First-principles data

S₆Sn₂Ti, free-standing 2D crystal
functional: DFT-PBEsol
ionization energy: 6.66 eV